compound, case, method, maximum host-atom displacement [Å], elastic strain energy stored in the host lattice [eV]
"saddle-point configuration for an inward H hop at the (Si,Ti)-terminated Ti5Si3(0001) surface", "H at 2.1 at./nm², between its strongest binding sites on the surface and within 2.15 Å below it", rev-vdW-DF2, 0.07, 0.04